Simulation summary

Formula & Space group & Case & Functional & Remark & Result \\
\hline
Ti-alloyed polar Pca2₁ Hf$_{0.5}$Zr$_{0.5}$O$_{2}$ with Ti on 12.5% of cation sites & - & epitaxially strained to the (111) plane of the polar phase at +2% biaxial strain, in its own lowest-energy orientation, single Hf$_{14}$Zr$_{14}$Ti$_{4}$O$_{64}$ SQS & r²SCAN & not checked against measurements & shortest cell edge in the pseudocubic setting 5.044 Å; intermediate pseudocubic lattice parameter 5.081 Å; longest pseudocubic lattice parameter 5.341 Å \\
cubic CoSi$_{2}$ (cobalt disilicide) & #225 & C1 fluorite lattice, fully relaxed shear along [11-2] on the (111) plane & r²SCAN & past the first instability in r2SCAN & volumetric strain at a shear strain of 21% 1.8 %; volumetric strain at a shear strain of 24.5% 2.4 %; volumetric strain at a shear strain of 28% 3.1 %; volumetric strain at a shear strain of 31.5% 4.2 %; volumetric strain at a shear strain of 33.2% 4.9 %; volumetric strain at a shear strain of 35% 5.7 % \\
hydroxylated hexagonal La2O3(0001), with 10.0 OH per nm² & - & Zr atom (in C4H13N2OZr; bonded to 2 N and O, and to 3 O of the surface) of the adsorbed product of the step O-Zr(NMe2)3* + H2O → O-Zr(NMe2)2(OH)* + HNMe2 (earlier: Zr(NMe2)4 binds at O-H and loses NMe2 as HNMe2), coverage 0.83 per nm² & r2SCAN ΔSCF on r2SCAN+rVV10 geometries & its lab check passed, but had no case like this; one of several forms of this termination; the surface is metastable, as it has a lower form; its calibration, in a metal, may not carry over; the product may have lower forms; a little less sure, as it converged slowly; less sure for a transition metal in a compound & Zr 3d5/2 BE (vs. E$_{vac}$ of the adsorbate-free surface, one-point calibration to experiment) 184.17 eV \\
Si dangling bond back-bonded to three Si atoms near the Al$_{2}$O$_{3}$/Si(001) interface & - & 0.9 Å into the Si from interface 1, the upper (001) face of Si against Al2O3, total charge -1, reaction: Si-H + H in a bond of the channel → bare Si + H2 & HSE & one path at one site in one model; the bonds that change differ from those named; this method missed its lab check & E$_{a}$ (forward) 2.06 eV \\